Relaxed structures from a DFT study of Lu on Hf's site next to interstitial Cu in HfO2 (P21/c)

They can include metastable forms, forms that only their symmetry keeps from distorting, and reference structures, such as a clean host or a free molecule. Many lattices were held, and may come from another functional. Learned potentials proposed many of the starting structures, and made any amorphous part.

A supercell with the defect (1 Cu, 47 Hf, 1 Lu and 96 O atoms, charge -2), relaxed in r2SCAN:
145
Lattice="-4.2489 10.3633 -5.2169 4.2489 10.3633 5.2169 11.0918 -5.1816 -5.2374" pbc="T T T"
Hf 7.743 5.393 -8.93
O 6.187 6.523 -7.955
O 6.674 3.842 -7.729
O 6.649 9.035 -7.724
O 3.408 6.091 -7.054
O 8.484 0.901 -7.02
O 8.48 6.036 -7.033
O 8.464 11.233 -7.04
Hf 5.075 4.958 -6.769
Hf 5.084 10.15 -6.744
Hf 7.301 2.383 -6.314
Hf 2.183 7.538 -6.319
Hf 7.301 7.547 -6.325
O 9.01 8.622 -6.051
O 9.018 -1.707 -6.006
O 3.9 3.477 -6.045
O 9.022 3.467 -6.029
O 3.906 8.647 -6.032
O -1.198 8.65 -6.031
O 5.728 6.422 -5.353
O 5.763 11.617 -5.365
O 10.859 11.649 -5.37
O 10.843 -3.918 -5.345
O 5.742 1.262 -5.341
O 10.846 1.268 -5.338
O 0.639 6.418 -5.336
O 10.73 6.37 -5.265
O 0.623 11.621 -5.341
O 6.221 3.919 -5.119
O 1.112 9.104 -5.107
O 6.224 9.091 -5.133
O 11.196 9.171 -5.058
O 8.049 1.729 -4.413
O 2.951 6.873 -4.432
O 8.003 6.914 -4.405
O -2.18 12.074 -4.419
O 2.936 12.066 -4.417
O 8.082 12.093 -4.447
Hf 4.625 2.799 -4.167
Hf 4.663 7.967 -4.155
Hf 9.79 13.181 -4.164
Hf 9.77 -2.369 -4.134
Hf 9.771 2.817 -4.147
Hf -0.452 7.969 -4.147
Hf 9.742 7.964 -4.11
Hf -0.458 13.177 -4.131
Hf 4.674 13.164 -4.082
Hf 6.932 10.566 -3.755
Hf 6.868 0.222 -3.7
Hf 11.974 0.221 -3.711
Hf 1.746 5.389 -3.718
Hf 6.858 5.379 -3.707
Hf 11.977 5.399 -3.701
Hf 1.749 10.573 -3.697
Hf 11.981 10.582 -3.705
Hf 6.883 15.772 -3.736
O 3.562 14.859 -3.592
O 8.662 14.729 -3.482
O 8.595 -0.853 -3.424
O 3.462 4.292 -3.418
O 8.591 4.318 -3.427
O -1.647 9.46 -3.413
O 3.473 9.454 -3.429
O 8.605 9.473 -3.405
O 5.436 11.543 -2.795
O 0.136 11.658 -2.763
O 5.298 1.339 -2.737
O 10.407 1.342 -2.742
O 0.18 6.506 -2.721
O 5.289 6.481 -2.739
O 10.409 6.518 -2.695
O 10.426 11.699 -2.747
O 5.331 16.907 -2.732
O 0.625 14.285 -2.561
O 6.028 14.282 -2.589
O 5.79 -1.319 -2.493
O 5.786 3.837 -2.516
O 10.901 3.845 -2.529
O 0.663 3.856 -2.485
O 0.682 9.01 -2.503
O 5.812 8.963 -2.53
O 10.907 9.031 -2.476
O 2.511 16.442 -1.865
O 2.51 0.888 -1.816
O 7.61 0.863 -1.808
O 2.498 6.04 -1.814
O 7.606 6.03 -1.799
O 12.716 6.03 -1.781
O 2.499 11.152 -1.781
O 7.65 11.248 -1.825
Cu 3.652 12.742 -1.784
Hf 4.261 10.07 -1.552
Hf 4.232 15.242 -1.612
Hf 4.226 -0.207 -1.529
Hf -0.9 4.971 -1.487
Hf 4.221 4.954 -1.537
Hf 9.334 4.951 -1.515
Hf -0.884 10.14 -1.522
Hf 9.327 10.157 -1.524
Hf -0.915 15.344 -1.525
Hf 6.364 12.761 -1.15
Hf 1.319 2.372 -1.086
Hf 6.451 2.38 -1.091
Hf 11.544 2.393 -1.107
Hf 1.326 7.546 -1.093
Hf 6.452 7.543 -1.099
Hf 11.551 7.564 -1.087
Hf 1.343 17.903 -1.114
Lu 1.17 12.793 -1.016
O 8.167 3.44 -0.829
O 13.292 3.448 -0.846
O 3.034 3.465 -0.803
O 3.062 8.598 -0.822
O 8.17 8.634 -0.825
O 2.831 14.153 -0.518
O 4.868 6.425 -0.126
O 9.973 6.45 -0.117
O 4.827 11.579 -0.107
O 0.246 3.93 0.12
O 5.362 3.914 0.087
O 10.51 3.942 0.054
O 0.269 9.089 0.105
O 5.366 9.097 0.094
O 10.468 9.114 0.122
O 5.37 14.262 0.125
O 0.262 19.483 0.102
O 2.073 6.892 0.804
O 12.306 6.944 0.796
O 7.146 6.984 0.805
O 7.165 12.08 0.767
O 2.086 17.238 0.785
O 2.071 12.064 0.898
Hf 3.792 7.989 1.085
Hf 8.899 7.993 1.09
Hf 3.741 13.218 1.126
Hf 6.01 5.414 1.499
Hf 6.001 10.592 1.507
O 2.564 4.29 1.804
O 2.612 9.481 1.805
O 7.734 9.519 1.789
O 2.553 14.645 1.941
O 4.409 6.542 2.489
O 4.44 11.702 2.513
O 4.941 9.038 2.708
Hf 3.364 10.149 3.694
